Relaxed structures from a DFT study of Ga on As's site near the interface of Al2O3 on cation-terminated In0.5Ga0.5As(001)

They can include metastable forms and reference structures, such as a clean host or a free molecule. Learned potentials proposed many of the starting structures, and made any amorphous part.

A periodic cell (Al58As47Ga29H2In28O98), relaxed in r2SCAN:
262
Lattice="11.849 0 0 0 11.7451 0 0.4268 0.5867 31.418" pbc="T T T"
In 0.542 0.183 0.111
Ga 8.634 3.269 0.111
In 6.505 5.929 0.051
O 8.327 11.013 0.192
In 5.735 1.008 0.283
In 11.398 6.743 0.301
Ga 3.02 3.288 0.536
Ga 9.06 0.949 0.82
Ga 3.009 9.219 0.983
Ga 9.187 9.444 0.951
As 10.237 4.737 1.569
As 4.617 4.794 1.634
As 1.685 7.385 1.799
As 7.65 7.642 1.762
As 1.758 1.687 1.909
As 4.576 10.783 1.865
As 10.887 10.659 2.113
In 6.026 2.902 2.849
In 0.071 3.285 3.088
Ga 9.256 0.376 3.242
Ga 8.962 6.086 3.217
In 6.064 9.134 3.242
Ga 3.191 6.058 3.256
Ga 3.11 0.264 3.399
In 0.304 8.885 3.452
As 7.589 4.465 4.512
As 7.776 10.584 4.615
As 4.532 1.753 4.724
As 1.758 4.616 4.652
As 10.354 7.505 4.735
As 4.473 7.628 4.688
As 10.47 1.848 4.757
As 1.81 10.489 4.839
In 6.08 6.037 6.035
In 6.142 0.236 6.132
Ga 9.003 3.219 6.145
Ga 9.026 9.069 6.132
In 0.162 0.273 6.176
Ga 3.126 3.19 6.16
In 0.172 6.079 6.169
Ga 3.166 9.051 6.26
As 1.773 1.724 7.646
As 7.679 1.732 7.639
As 10.387 4.641 7.636
As 4.473 4.674 7.608
As 7.647 7.553 7.556
As 10.384 10.535 7.611
As 1.742 7.585 7.65
As 4.54 10.541 7.659
Ga 9.033 0.249 9.092
Ga 3.135 0.256 9.097
In 0.134 3.164 9.106
In 6.062 3.201 9.087
Ga 3.108 6.118 9.088
Ga 9.032 6.139 9.058
In 6.084 9.011 9.095
In 11.967 9.064 9.088
As 7.667 4.691 10.547
As 1.716 10.545 10.54
As 4.47 1.739 10.57
As 10.389 1.699 10.588
As 1.715 4.685 10.552
As 4.469 7.556 10.574
As 10.385 7.576 10.566
As 7.67 10.508 10.554
In 6.102 0.279 12.01
Ga 3.076 3.221 11.991
Ga 9.027 3.222 12.004
Ga 3.048 9.031 11.961
Ga 9.008 9.03 12.02
In 11.984 0.235 12.073
In 6.089 6.126 12.075
In 11.982 6.128 12.072
As 4.432 10.502 13.349
As 1.692 1.819 13.479
As 7.662 1.804 13.484
As 4.447 4.649 13.492
As 10.39 4.639 13.543
As 1.699 7.64 13.544
As 10.349 10.475 13.496
As 7.687 7.585 13.573
Ga 3.108 12.015 14.734
Ga 9.018 0.283 14.878
Ga 3.081 6.119 14.929
In 6.012 9.13 14.89
In 5.997 3.181 15.008
In 11.956 3.211 15.099
Ga 9.045 6.066 15.057
In 11.831 8.979 15.062
As 1.632 10.705 16.186
As 4.503 1.479 16.34
As 7.472 10.774 16.294
As 4.515 7.565 16.383
As 10.379 1.582 16.49
As 7.668 4.544 16.524
As 1.783 4.717 16.484
As 10.39 7.442 16.684
Ga 2.914 9.065 17.402
Ga 8.758 9.12 17.489
Ga 3.073 2.924 17.633
In 6.434 6.442 17.792
In 0.448 0.491 17.989
Ga 8.889 2.826 17.997
O 1.531 8.022 18.139
In 6.088 0.408 18.272
In 0.505 6.199 18.293
O 7.385 8.169 18.391
O 1.621 2.136 18.592
O 7.843 1.522 18.927
O 4.339 3.359 18.948
H 9.668 3.689 19.026
O 2.81 10.056 19.075
O 8.738 10.189 19.108
O 3.355 6.045 19.507
O 4.345 0.732 19.61
Al 1.349 9.015 19.565
Al 7.218 9.316 19.748
O 5.724 10.271 19.663
O 0.713 4.633 19.763
Al 4.574 4.871 19.787
O 6.071 5.853 19.795
O 11.492 9.354 19.806
O 11.673 11.775 19.926
Al 1.155 2.971 20.076
Al 10.186 10.659 20.102
Al 4.039 10.817 20.134
O 11.796 6.981 20.456
Al 4.385 2.281 20.576
Al 8.023 1.516 20.743
O 6.283 2.255 20.908
O 11.481 2.516 20.864
O 2.27 8.357 20.928
Al 3.091 6.844 20.989
O 9.588 0.518 21.092
O 2.61 2.956 21.085
Al 0.456 5.536 21.24
O 7.196 8.245 21.198
Al 11.005 8.358 21.314
O 4.75 4.069 21.385
Al 6.205 6.745 21.358
O 9.599 9.567 21.398
O 8.579 3.131 21.512
Al 11.454 0.83 21.577
O 3.185 10.666 21.787
Al 6.726 3.74 21.914
O 7.363 11.985 21.932
Al 10.305 3.308 21.972
O 2.122 5.689 21.988
O 4.55 6.942 21.974
O 4.314 1.246 22.187
O 10.953 4.945 22.229
O 1.247 0.972 22.393
Al 3.083 4.11 22.43
O 6.931 5.486 22.38
Al 2.155 9.287 22.446
O 9.894 7.418 22.459
Al 8.503 8.593 22.494
O 0.337 9.072 22.493
Al 5.997 1.144 22.615
Al 9.004 11.54 22.802
Al 2.875 12.152 22.813
O 10.889 11.48 22.996
O 11.007 2.444 23.346
O 6.526 2.757 23.37
Al 10.244 6.048 23.48
O 1.617 3.779 23.588
O 2.892 8.136 23.598
O 4.159 4.765 23.733
O 8.564 10.012 23.662
Al 1.011 2.111 23.79
Al 3.83 6.594 23.791
O 7.64 7.731 23.844
Al 11.79 10.232 23.792
O 8.883 1.205 23.953
Al 7.212 6.051 24.085
O 1.766 10.347 24.054
O 8.927 5.223 24.289
O 6.204 0.528 24.385
O 2.8 1.289 24.374
O 11.701 6.388 24.455
Al 7.383 1.833 24.579
Al 1.15 5.147 24.676
O 5.326 6.898 24.672
Al 10.308 1.781 24.971
Al 2.367 8.982 25.063
Al 8.178 8.989 25.101
O 2.578 6.038 25.181
O 10.966 9.563 25.193
O 12.101 1.55 25.274
Al 5.038 4.559 25.258
O 6.77 4.815 25.283
O 6.364 9.607 25.369
O 9.434 7.622 25.639
Al 11.344 7.778 25.728
Al 8.532 4.215 25.786
Al 5.398 8.226 25.844
Al 6.136 11.286 25.85
Al 3.711 1.404 25.885
O 10.25 3.441 25.949
O 7.878 2.564 26.039
O 4.574 2.996 26.044
O 1.2 8.351 26.204
O 3.707 8.762 26.174
O 9.766 0.574 26.308
O 1.069 4.334 26.265
O 4.611 11.776 26.539
Al 10.258 10.558 26.645
O 8.556 9.799 26.694
Al 0.746 1.024 26.831
O 4.465 5.374 26.832
Al 2.598 5.233 26.898
O 12.12 11.133 26.925
O 11.079 6.539 27.1
Al 9.311 6.729 27.147
O 6.517 7.578 27.098
O 2.42 1.388 27.151
Al 11.534 3.665 27.175
O 6.993 12.082 27.241
O 8.572 5.157 27.326
Al 8.468 1.385 27.445
Al 2.612 8.107 27.553
Al 4.722 3.634 27.81
O 11.624 2.042 27.939
O 1.889 6.508 27.936
Al 5.526 6.4 28.101
Al 7.608 9.009 28.082
O 10.792 9.472 28.14
O 2.975 3.984 28.237
O 4.147 7.601 28.388
Al 0.451 10.279 28.426
Al 5.541 11.912 28.425
O 4.822 2.017 28.526
O 6.047 4.677 28.537
Al 12.096 6.243 28.481
O 8.808 7.628 28.52
O 5.987 9.876 28.467
O 8.384 2.754 28.604
O 1.985 9.424 28.676
Al 3.155 1.466 28.779
Al 7.791 4.34 28.755
O 12.058 4.48 28.759
O 9.352 12.179 28.854
O 3.808 11.615 29.155
Al 10.908 1.113 29.313
Al 5.155 8.634 29.415
Al 1.744 3.822 29.542
Al 9.967 8.611 29.48
O 8.413 9.713 29.585
O 12.137 11.582 29.579
O 6.19 7.238 29.703
O 11.399 7.238 29.691
O 1.976 2.094 29.902
Al 2.942 10.323 29.878
Al 8.183 11.401 29.94
O 6.572 12.133 29.955
O 8.126 5.018 30.411
O 4.133 9.267 30.655
O 2.189 4.714 30.944
O 10.93 1.766 30.956
H 4.58 2.841 31.201
O 10.515 8.97 31.156
O 2.183 10.776 31.372

A periodic cell (Al58As47Ga29H2In28O98, charge -1, net moment 1 μB), relaxed in r2SCAN:
262
Lattice="11.849 0 0 0 11.7451 0 0.4268 0.5867 31.418" pbc="T T T"
In 0.568 0.223 0.083
In 6.46 5.865 0.094
O 8.369 10.938 0.105
In 11.337 6.638 0.355
Ga 2.989 3.375 0.524
Ga 9.086 0.923 0.614
Ga 7.743 2.969 0.695
Ga 9.174 9.398 0.928
Ga 3.047 9.294 0.997
As 10.08 4.697 1.603
As 4.493 4.931 1.697
As 1.614 7.526 1.809
As 7.623 7.654 1.778
As 4.624 10.922 1.78
As 1.719 1.777 1.902
As 10.806 10.761 2.06
In 6.253 3.335 2.9
In 11.88 3.416 3.058
In 6.043 9.22 3.191
Ga 3.178 0.42 3.338
Ga 9.204 0.408 3.289
Ga 3.109 6.217 3.256
Ga 9.025 6.184 3.254
In 0.301 9.062 3.467
As 4.634 1.947 4.609
As 7.731 10.642 4.643
As 10.424 1.961 4.738
As 1.736 4.711 4.651
As 7.627 4.743 4.709
As 4.446 7.757 4.695
As 10.373 7.661 4.758
As 1.845 10.664 4.813
In 0.154 0.404 6.15
In 6.116 0.381 6.094
Ga 3.17 3.293 6.094
In 6.055 6.25 6.127
Ga 9.002 3.335 6.19
In 0.173 6.186 6.161
Ga 3.154 9.183 6.244
Ga 9.031 9.174 6.169
As 1.796 1.843 7.615
As 4.465 4.776 7.615
As 1.747 7.691 7.648
As 7.657 7.702 7.637
As 4.537 10.667 7.65
As 10.4 10.653 7.618
As 7.673 1.82 7.651
As 10.404 4.754 7.663
Ga 9.038 0.347 9.097
Ga 3.123 0.358 9.082
In 0.16 3.264 9.096
In 6.056 3.298 9.081
Ga 3.101 6.21 9.085
Ga 9.032 6.232 9.084
In 6.072 9.157 9.121
In 11.966 9.155 9.083
As 1.72 10.629 10.542
As 4.467 1.826 10.572
As 10.407 1.793 10.585
As 1.725 4.772 10.569
As 7.668 4.766 10.561
As 4.471 7.648 10.573
As 10.394 7.668 10.583
As 7.681 10.614 10.582
In 6.095 0.369 12.018
Ga 3.078 3.294 11.997
Ga 9.034 3.292 12.006
Ga 3.043 9.102 11.96
Ga 9.007 9.108 12.031
In 11.98 0.307 12.068
In 6.082 6.205 12.07
In 11.98 6.203 12.078
As 4.437 10.563 13.349
As 1.696 1.876 13.483
As 7.672 1.87 13.496
As 4.452 4.715 13.498
As 10.355 10.542 13.509
As 10.396 4.702 13.551
As 7.691 7.644 13.58
As 1.705 7.701 13.555
Ga 3.106 0.317 14.735
Ga 9.016 0.338 14.889
Ga 3.078 6.168 14.936
In 6.006 9.177 14.888
In 5.998 3.237 15.006
In 11.957 3.259 15.098
Ga 9.044 6.116 15.063
In 11.828 9.025 15.064
As 1.641 10.733 16.192
As 4.519 1.513 16.329
As 7.482 10.798 16.304
As 4.52 7.603 16.388
As 10.388 1.626 16.497
As 7.675 4.576 16.531
As 1.791 4.747 16.492
As 10.399 7.474 16.69
Ga 2.908 9.081 17.407
Ga 8.758 9.131 17.495
Ga 3.074 2.935 17.622
In 6.424 6.455 17.797
In 0.438 0.497 17.989
Ga 8.893 2.853 18.006
O 1.534 8.026 18.147
In 6.095 0.414 18.263
In 0.505 6.202 18.311
O 7.389 8.173 18.396
O 1.629 2.133 18.579
O 7.866 1.518 18.917
O 4.346 3.346 18.943
H 9.652 3.722 19.044
O 2.81 10.051 19.09
O 8.744 10.179 19.124
O 3.363 6.024 19.511
O 4.35 0.71 19.592
Al 1.36 9.01 19.581
O 5.727 10.247 19.68
O 0.72 4.611 19.766
Al 4.584 4.853 19.789
O 6.079 5.836 19.797
Al 7.224 9.303 19.765
O 11.499 9.322 19.827
O 11.686 11.745 19.924
Al 1.16 2.949 20.07
Al 10.2 10.628 20.112
Al 4.051 10.798 20.14
O 11.794 6.944 20.46
Al 4.391 2.259 20.558
Al 8.042 1.476 20.731
O 11.487 2.483 20.848
O 6.295 2.214 20.891
O 2.277 8.329 20.936
Al 3.096 6.814 20.998
O 9.606 0.481 21.093
O 2.617 2.923 21.075
Al 0.457 5.5 21.248
O 7.201 8.21 21.203
Al 11.01 8.32 21.326
O 4.761 4.032 21.377
Al 6.214 6.707 21.371
O 9.599 9.532 21.408
O 8.587 3.09 21.504
Al 11.457 0.8 21.588
O 3.197 10.628 21.799
Al 6.736 3.694 21.908
O 7.372 11.926 21.891
Al 10.311 3.267 21.964
O 2.127 5.653 21.99
O 4.557 6.896 21.981
O 4.324 1.213 22.155
O 10.954 4.902 22.235
O 1.258 0.929 22.376
Al 3.086 4.068 22.427
O 6.939 5.435 22.38
O 9.9 7.37 22.463
Al 8.507 8.54 22.498
O 0.344 9.018 22.503
Al 2.161 9.247 22.467
Al 6.009 1.095 22.573
Al 9.012 11.469 22.788
Al 2.89 12.128 22.789
O 10.898 11.416 22.994
O 11.013 2.368 23.316
O 6.532 2.699 23.352
Al 10.236 5.999 23.497
O 1.612 3.731 23.569
O 2.902 8.084 23.605
O 4.163 4.703 23.732
O 8.556 9.951 23.669
Al 1.019 2.059 23.779
Al 3.832 6.535 23.798
O 7.653 7.656 23.838
Al 11.787 10.167 23.811
O 8.882 1.143 23.919
Al 7.222 5.978 24.096
O 1.76 10.278 24.079
O 6.201 0.455 24.323
O 2.809 1.251 24.35
O 8.931 5.148 24.302
O 11.702 6.329 24.459
Al 7.382 1.759 24.555
Al 1.153 5.092 24.671
O 5.334 6.821 24.673
Al 10.307 1.702 24.952
Al 2.364 8.908 25.081
Al 8.184 8.901 25.106
O 12.104 1.464 25.242
O 2.58 5.981 25.175
O 10.946 9.475 25.192
Al 5.043 4.503 25.264
O 6.777 4.747 25.296
O 6.358 9.51 25.338
O 9.428 7.514 25.654
Al 8.528 4.133 25.818
Al 11.337 7.701 25.752
Al 6.127 11.196 25.77
Al 3.718 1.345 25.864
O 10.255 3.362 25.933
Al 5.398 8.142 25.859
O 7.882 2.479 26.014
O 4.587 2.929 26.036
O 1.083 4.255 26.243
O 1.194 8.28 26.217
O 3.705 8.672 26.188
O 9.757 12.229 26.264
O 4.603 11.685 26.473
O 8.551 9.695 26.696
Al 10.241 10.477 26.65
Al 0.757 0.937 26.799
O 4.463 5.308 26.828
Al 2.601 5.159 26.898
O 12.116 11.049 26.904
O 2.427 1.319 27.122
O 11.087 6.446 27.108
O 6.529 7.476 27.088
O 6.984 11.975 27.143
Al 11.544 3.593 27.156
Al 9.317 6.607 27.167
Al 8.439 1.284 27.41
O 8.588 5.028 27.395
Al 2.614 8.022 27.574
Al 4.731 3.56 27.812
O 11.633 1.96 27.889
O 1.883 6.427 27.934
Al 5.538 6.322 28.122
Al 7.599 8.878 28.079
O 10.795 9.379 28.129
O 2.98 3.909 28.228
Al 5.534 11.745 28.335
O 4.146 7.51 28.409
O 5.96 9.757 28.398
Al 0.452 10.193 28.409
O 4.833 1.934 28.515
O 6.044 4.602 28.536
Al 12.095 6.162 28.505
O 8.818 7.514 28.529
O 8.28 2.605 28.597
O 12.062 4.395 28.73
O 1.982 9.338 28.686
Al 3.163 1.392 28.755
O 9.374 12.062 28.779
Al 7.773 4.207 28.87
O 3.797 11.522 29.078
Al 10.925 1.018 29.246
Al 5.143 8.566 29.428
Al 1.742 3.768 29.534
Al 9.978 8.513 29.484
O 12.164 11.51 29.543
O 8.409 9.597 29.558
O 6.213 7.191 29.7
O 11.397 7.161 29.708
O 6.579 11.94 29.811
O 1.993 2.038 29.878
Al 2.926 10.273 29.874
Al 8.205 11.286 29.876
O 7.915 4.774 30.597
O 4.132 9.239 30.659
O 10.955 1.733 30.845
O 2.109 4.726 30.91
H 4.504 3.031 31.117
O 10.517 8.916 31.154
In 6.199 1.635 31.34
O 2.216 10.827 31.357

A periodic cell (Al58As47Ga29H2In28O98, charge -2), relaxed in r2SCAN:
262
Lattice="11.849 0 0 0 11.7451 0 0.4268 0.5867 31.418" pbc="T T T"
In 0.519 0.183 0.145
In 5.869 1.036 0.1
In 6.438 5.887 0.098
O 8.374 10.941 0.112
In 11.364 6.684 0.346
Ga 3.011 3.361 0.497
Ga 8.998 0.971 0.635
Ga 8.077 3.236 0.639
Ga 9.206 9.424 0.947
Ga 3.032 9.258 1.012
As 10.168 4.729 1.618
As 4.533 4.86 1.711
As 1.636 7.475 1.819
As 7.645 7.652 1.776
As 4.615 10.854 1.798
As 1.759 1.755 1.895
As 10.814 10.749 2.131
In 6.345 3.179 2.77
In 0.064 3.354 3.086
Ga 9.086 0.487 3.167
In 6.054 9.189 3.214
Ga 3.144 6.155 3.253
Ga 9.014 6.163 3.264
Ga 3.197 0.384 3.35
In 0.309 9.027 3.451
As 4.658 1.929 4.598
As 7.756 10.624 4.632
As 10.412 1.903 4.72
As 1.756 4.675 4.667
As 7.616 4.67 4.669
As 4.459 7.709 4.705
As 10.387 7.626 4.762
As 1.857 10.622 4.818
In 6.127 0.347 6.071
In 0.153 0.37 6.124
Ga 3.19 3.247 6.096
In 6.077 6.191 6.105
Ga 9.032 9.152 6.149
Ga 9.024 3.311 6.16
In 0.181 6.151 6.159
Ga 3.17 9.149 6.242
As 1.799 1.799 7.613
As 7.686 1.793 7.638
As 4.477 4.745 7.619
As 7.668 7.662 7.626
As 10.406 10.625 7.615
As 10.412 4.722 7.666
As 1.756 7.66 7.65
As 4.551 10.64 7.651
Ga 3.131 0.326 9.075
Ga 9.044 0.323 9.083
In 0.17 3.229 9.085
In 6.071 3.264 9.07
Ga 3.112 6.182 9.081
Ga 9.04 6.204 9.077
In 0.124 9.129 9.072
In 6.085 9.121 9.104
As 1.726 10.601 10.544
As 4.473 1.801 10.571
As 10.41 1.77 10.586
As 1.73 4.744 10.568
As 7.675 4.738 10.562
As 4.478 7.626 10.574
As 10.399 7.645 10.583
As 7.686 10.586 10.577
In 6.102 0.344 12.009
Ga 3.086 3.272 11.992
Ga 9.04 3.27 12.004
Ga 3.05 9.08 11.957
Ga 9.013 9.087 12.025
In 11.985 0.285 12.061
In 6.09 6.182 12.062
In 11.987 6.18 12.07
As 4.44 10.546 13.352
As 7.674 1.848 13.497
As 1.7 1.856 13.483
As 4.456 4.698 13.5
As 10.357 10.525 13.51
As 10.4 4.685 13.554
As 7.694 7.623 13.581
As 1.708 7.68 13.556
Ga 3.109 0.301 14.735
Ga 9.018 0.321 14.888
Ga 3.082 6.151 14.935
In 6.011 9.16 14.885
In 6.002 3.22 15.002
In 11.962 3.242 15.093
Ga 9.047 6.1 15.062
In 11.832 9.009 15.059
As 1.637 10.725 16.195
As 4.515 1.506 16.334
As 7.479 10.788 16.305
As 4.52 7.593 16.391
As 10.387 1.616 16.5
As 7.673 4.566 16.533
As 1.789 4.737 16.494
As 10.397 7.465 16.692
Ga 2.909 9.076 17.406
Ga 8.759 9.127 17.496
Ga 3.073 2.931 17.627
In 6.425 6.45 17.797
In 0.436 0.495 17.993
Ga 8.892 2.849 18.005
O 1.535 8.021 18.149
In 6.092 0.413 18.262
In 0.498 6.199 18.305
O 7.391 8.169 18.4
O 1.627 2.131 18.588
O 7.859 1.52 18.921
O 4.342 3.347 18.949
H 9.653 3.716 19.044
O 2.808 10.051 19.089
O 8.742 10.182 19.123
O 3.36 6.026 19.514
O 4.346 0.713 19.6
Al 1.357 9.009 19.578
O 5.724 10.25 19.679
O 0.715 4.615 19.769
Al 4.58 4.854 19.793
O 6.075 5.838 19.799
Al 7.222 9.305 19.763
O 11.497 9.329 19.824
O 11.682 11.752 19.931
Al 1.156 2.954 20.074
Al 10.196 10.637 20.114
Al 4.046 10.802 20.142
O 11.79 6.951 20.461
Al 4.387 2.262 20.566
Al 8.033 1.484 20.734
O 6.288 2.223 20.895
O 11.48 2.491 20.851
O 2.272 8.333 20.936
Al 3.09 6.818 20.999
O 9.597 0.489 21.093
O 2.612 2.93 21.081
O 7.197 8.216 21.202
Al 0.45 5.506 21.25
Al 11.007 8.327 21.325
O 4.754 4.038 21.383
Al 6.208 6.715 21.372
O 9.596 9.536 21.404
O 8.581 3.098 21.508
Al 11.452 0.81 21.594
O 3.191 10.635 21.797
Al 6.728 3.701 21.915
O 7.365 11.934 21.893
Al 10.305 3.275 21.97
O 2.12 5.66 21.989
O 4.551 6.906 21.98
O 4.318 1.215 22.165
O 10.946 4.911 22.237
O 1.252 0.937 22.381
Al 3.078 4.077 22.433
O 6.93 5.444 22.382
O 9.896 7.379 22.461
Al 8.503 8.549 22.498
O 0.339 9.029 22.502
Al 2.156 9.255 22.463
Al 6.003 1.097 22.586
Al 9.005 11.482 22.791
Al 2.881 12.13 22.802
O 10.892 11.424 22.991
O 11.011 2.374 23.317
O 6.525 2.703 23.356
Al 10.23 6.011 23.501
O 1.605 3.742 23.574
O 2.895 8.096 23.603
O 4.157 4.717 23.735
O 8.553 9.962 23.663
Al 1.019 2.066 23.79
Al 3.824 6.548 23.807
O 7.646 7.67 23.836
Al 11.784 10.181 23.809
O 8.88 1.157 23.917
Al 7.206 5.995 24.098
O 1.76 10.297 24.069
O 6.206 0.457 24.33
O 8.919 5.162 24.295
O 2.796 1.269 24.355
O 11.698 6.341 24.457
Al 7.379 1.765 24.561
Al 1.145 5.102 24.679
O 5.33 6.843 24.669
Al 10.3 1.718 24.959
Al 2.362 8.929 25.078
Al 8.175 8.92 25.105
O 2.572 5.994 25.175
O 10.944 9.494 25.188
O 12.096 1.478 25.253
Al 5.032 4.507 25.27
O 6.764 4.756 25.288
O 6.353 9.529 25.34
O 9.428 7.535 25.642
Al 8.523 4.149 25.81
Al 11.336 7.721 25.751
Al 6.112 11.212 25.792
Al 3.699 1.357 25.88
O 10.254 3.382 25.926
Al 5.393 8.16 25.862
O 7.883 2.495 26.01
O 4.571 2.941 26.036
O 1.076 4.267 26.248
O 1.191 8.299 26.208
O 3.701 8.691 26.182
O 9.749 0.499 26.264
O 4.58 11.694 26.461
O 8.545 9.716 26.692
Al 10.236 10.495 26.655
Al 0.738 0.954 26.818
O 4.455 5.322 26.825
Al 2.596 5.172 26.907
O 12.108 11.062 26.904
O 2.409 1.331 27.135
O 11.084 6.467 27.104
O 6.526 7.492 27.083
Al 11.534 3.606 27.165
Al 9.314 6.633 27.158
O 6.969 12.007 27.156
Al 8.438 1.304 27.423
O 8.581 5.06 27.366
Al 2.608 8.042 27.573
Al 4.72 3.568 27.821
O 11.61 1.975 27.901
O 1.875 6.448 27.93
Al 5.537 6.337 28.123
Al 7.595 8.901 28.082
O 10.789 9.391 28.123
O 2.973 3.928 28.235
O 4.143 7.528 28.394
O 5.961 9.781 28.402
Al 0.444 10.209 28.414
Al 5.537 11.797 28.379
O 4.814 1.935 28.495
O 6.042 4.614 28.527
Al 12.088 6.178 28.505
O 8.814 7.539 28.518
O 8.307 2.649 28.579
O 12.055 4.412 28.732
O 1.977 9.355 28.683
Al 3.147 1.397 28.774
Al 7.783 4.247 28.847
O 9.365 12.081 28.784
O 3.792 11.531 29.093
Al 10.913 1.036 29.279
Al 5.137 8.585 29.42
Al 1.732 3.77 29.547
Al 9.97 8.532 29.485
O 12.152 11.522 29.545
O 8.407 9.617 29.554
O 6.202 7.209 29.692
O 11.391 7.18 29.703
O 6.588 11.985 29.842
O 1.969 2.042 29.885
Al 2.92 10.282 29.888
Al 8.2 11.303 29.89
O 7.987 4.903 30.515
O 4.122 9.236 30.655
O 10.931 1.719 30.888
O 2.108 4.731 30.916
H 4.513 3.051 31.068
O 10.523 8.941 31.146
O 2.2 10.804 31.372
